{"compound": "K2CdGeO4", "space_group": "I-4", "system": "(100) surface, 8.8 Å film", "method": "r2SCAN meta-GGA", "mean distance to the nearest neighbour [Å]": 2.023, "distance between the film's outermost nuclei [Å]": 7.537, "shortest distance between two atoms [Å]": 1.709}
{"compound": "ScZr7", "space_group": "Immm", "system": "(100) surface, 7.8 Å film", "method": "r2SCAN meta-GGA", "mean distance to the nearest neighbour [Å]": 3.003, "distance between the film's outermost nuclei [Å]": 6.195, "shortest distance between two atoms [Å]": 2.930}
{"compound": "NbMo4", "space_group": "I4/m, no. 87", "system": "(100) surface plane, 10.6 Å thick", "method": "r2SCAN meta-GGA", "mean distance to the nearest neighbour [Å]": 2.656, "distance between the film's outermost nuclei [Å]": 9.448, "shortest distance between two atoms [Å]": 2.547}
{"compound": "Pd2Ni3GeSi3", "space_group": "Amm2", "system": "(010) surface, 5.4 Å film", "method": "GGA-PBEsol", "mean distance to the nearest neighbour [Å]": 2.349, "distance between the film's outermost nuclei [Å]": 4.010, "shortest distance between two atoms [Å]": 2.287}
{"compound": "Au2In", "space_group": "I4/mcm, no. 140", "system": "(101) surface plane, 9.1 Å thick", "method": "r2SCAN meta-GGA", "mean distance to the nearest neighbour [Å]": 2.786, "distance between the film's outermost nuclei [Å]": 7.303, "shortest distance between two atoms [Å]": 2.734}
{"compound": "YPt2Ga", "space_group": "P63/mmc, no. 194", "system": "(11-20) surface plane, 10.8 Å thick", "method": "r2SCAN meta-GGA", "mean distance to the nearest neighbour [Å]": 2.655, "distance between the film's outermost nuclei [Å]": 8.594, "shortest distance between two atoms [Å]": 2.560}
{"compound": "Ni5SnAs2", "system": "(001) film, about 11 Å thick (on the ordered crystal's own axes), with Bi for the outermost As", "method": "GGA-PBEsol", "mean distance to the nearest neighbour [Å]": 2.405, "height between the outermost atoms [Å]": 11.03, "distance from a replaced site to the nearest atom of the rest of the film [Å]": 2.675}
{"compound": "Pb5Se2Te3", "space_group": "Immm, no. 71", "system": "(100) surface plane, 8.9 Å thick", "method": "HSE06 hybrid DFT", "remark": "doubtful: the cells may differ in a second way, such as a distortion that only some of them made, so their differences needn't come from the stated change", "mean distance to the nearest neighbour [Å]": 2.930, "shortest distance between two atoms [Å]": 2.840}
{"compound": "Hf6InN", "space_group": "R-3, no. 148", "system": "(11-20) surface plane, 4.2 Å thick", "method": "r2SCAN meta-GGA", "mean distance to the nearest neighbour [Å]": 2.255, "distance between the film's outermost nuclei [Å]": 3.239, "shortest distance between two atoms [Å]": 2.072}
{"compound": "BaAuSbTe3", "space_group": "P21/m, no. 11", "system": "(010) surface plane, 4.4 Å thick", "method": "r2SCAN meta-GGA", "mean distance to the nearest neighbour [Å]": 2.817, "distance between the film's outermost nuclei [Å]": 3.595, "shortest distance between two atoms [Å]": 2.710}
{"compound": "La3Ni2N3P2", "space_group": "I4/mmm, no. 139", "system": "(100) surface plane, 5.7 Å thick", "method": "r2SCAN meta-GGA", "mean distance to the nearest neighbour [Å]": 2.089, "distance between the film's outermost nuclei [Å]": 3.839, "shortest distance between two atoms [Å]": 1.672}
{"compound": "GeSc2Te4", "space_group": "I-4m2", "system": "(100) surface, 8.7 Å film", "method": "r2SCAN meta-GGA", "mean distance to the nearest neighbour [Å]": 2.800, "distance between the film's outermost nuclei [Å]": 6.931, "shortest distance between two atoms [Å]": 2.669}
{"compound": "1T-Ta2CS2", "system": "2D sheet, 2-layer", "method": "r²SCAN+D3(BJ)", "mean distance to the nearest neighbour [Å]": 2.328, "height between the outermost atoms [Å]": 14.16, "mean spacing of the layers [Å]": 8.586}
{"compound": "Hf2NiC", "space_group": "Cmcm, no. 63", "system": "(110) surface plane, 13.1 Å thick", "method": "r2SCAN meta-GGA", "mean distance to the nearest neighbour [Å]": 2.276, "distance between the film's outermost nuclei [Å]": 12.58, "shortest distance between two atoms [Å]": 2.077}
{"compound": "YAg2In", "system": "(110) film, about 10 Å thick, with Cd for the outermost Ag", "method": "GGA-PBEsol", "mean distance to the nearest neighbour [Å]": 2.962, "height between the outermost atoms [Å]": 8.428, "distance from a replaced site to the nearest atom of the rest of the film [Å]": 3.013}
{"compound": "K2TeSe3", "space_group": "P21/c, no. 14", "system": "(001) surface plane, 12.5 Å thick", "method": "HSE06 hybrid DFT", "mean distance to the nearest neighbour [Å]": 2.759, "distance between the film's outermost nuclei [Å]": 11.54, "shortest distance between two atoms [Å]": 2.460}